Calculated properties

* Pt$_{5}$Zn$_{2}$Al [Pbam], substitutional Ag on the Pt site (next to 1 Al, 7 Pt and 4 Zn), 1 out of 20: r2SCAN+SOC (remark: doubtful: it includes the strain energy of another functional's geometry) ΔE$_{sub}$ 0.5 eV
* Ru$_{2}$RhCo$_{3}$Al$_{6}$ [P1], substitutional Mn on the Co site (site 1 of 3), 1 out of 9: r2SCAN+rVV10 (remark: doubtful: it includes the strain energy of another functional's geometry) ΔE$_{sub}$ 0.1 eV
* Al$_{5}$N$_{4}$As [Cm], substitutional Si on the Al site (next to 4 N), 1 out of 15: SOGGA ΔE$_{sub}$ 1.1 eV
* URh2Ge2 [Cmme], As substituting for Ge (5-fold site), 1 in 12: GGA-PBEsol (remark: not the ground state) ΔE$_{sub}$ -0.2 eV
* Ta2PdSe6 [C2/m], Nb substituting for Ta, 1 in 6: r2SCAN+D3(BJ) ΔE$_{sub}$ -0.1 eV
* Ba$_{3}$Si$_{6}$N$_{2}$O$_{12}$ [P-3], substitutional As on the N site, 1 out of 4: SevenNet-0 (machine-learned potential) ΔE$_{sub}$ 6.2 eV
* Mg$_{5}$PdZn$_{2}$ [Fmmm], substitutional Cu on the Pd site, 1 out of 4: r²SCAN ΔE$_{sub}$ 1.5 eV
* half-Heusler TiPtGe, substitutional Ta on the Ti site, 1 out of 8: MACE-MPA-0 (machine-learned potential) ΔE$_{sub}$ 1.5 eV
* K2SiAs2 [Ibam], S substituting for As, 1 in 12: PET-OMat-S (machine-learned potential) ΔE$_{sub}$ -0.7 eV
* CaZrIr$_{4}$Si$_{4}$ [P4/mmm], substitutional Bi on the Si site (site 2 of 2), 1 out of 16: TM (remark: doubtful: it includes the strain energy of another functional's geometry) ΔE$_{sub}$ 3.1 eV
* Ge13Si3 [Cm], P substituting for Si (site 2 of 3), 1 in 12: r²SCAN (remark: doubtful) ΔE$_{sub}$ 0.6 eV
* ilmenite-type MgSiO$_{3}$, substitutional Rh on the Mg site, 1 out of 14: MACE-MPA-0 (machine-learned potential) ΔE$_{sub}$ 6.1 eV
* Cs$_{3}$Ag$_{2}$Cl$_{3}$Br$_{2}$ [Fmmm], substitutional Se on the Cl site (next to 6 Cs), 1 out of 9: HSE (remark: doubtful: the cell isn't fully relaxed) ΔE$_{sub}$ 2.9 eV
* YPt$_{6}$Ga [P4/mmm], substitutional Sn on the Ga site, 1 out of 4: r²SCAN ΔE$_{sub}$ 0.3 eV
* Cu10Sn3 [P63/m], As substituting for Sn, 1 in 6: GGA-PBEsol ΔE$_{sub}$ 0.5 eV
* Ta4Al5 [I4/mmm], Zn substituting for Al (next to 8 Al and 4 Ta), 1 in 15: HSE ΔE$_{sub}$ 0.1 eV
* ScAgSnS$_{4}$ [Imma], substitutional Se on the S site (next to 1 Ag, 1 Sc and 2 Sn), 1 out of 16: HSE (remark: doubtful: it includes the strain energy of another functional's geometry) ΔE$_{sub}$ 0.1 eV
* chalcopyrite CuGaTe$_{2}$ [I-42d], substitutional Zn on the Cu site, +2% biaxial strain in the (001) plane, 1/8 doping: SevenNet-l3i5 (machine-learned potential) ΔE$_{sub}$ -0.5 eV
* ScInN$_{2}$ [Pmma], substitutional O on the N site (next to 5 In and 1 Sc), 1 out of 16: GGA-PBEsol ΔE$_{sub}$ -2.3 eV
* 2H-WSe$_{2}$, substitutional Si on the W site, 1 out of 8: HSE06+D3(BJ) ΔE$_{sub}$ 4.2 eV
* Sc$_{4}$Sb$_{2}$AsTe [P2/m], substitutional Ti on the Sc site (next to 2 As, 3 Sb and 1 Te), 1 out of 16: r²SCAN ΔE$_{sub}$ 1.6 eV
* Hf4CN2 [I-4m2], B substituting for N (site 1 of 2), 1 in 10: MACE-MPA-0 (machine-learned potential) ΔE$_{sub}$ 2.7 eV
* L10 MnPd, substitutional Pb on the Mn site, 1 out of 16: r2SCAN+rVV10 (remark: doubtful: it includes the strain energy of another functional's geometry) ΔE$_{sub}$ 0.8 eV
* LaNi$_{3}$Cu$_{2}$ [P6/mmm], substitutional Mn on the Cu site, 1 out of 12: SCAN+rVV10 (remark: doubtful: it includes the strain energy of another functional's geometry) ΔE$_{sub}$ 0.0 eV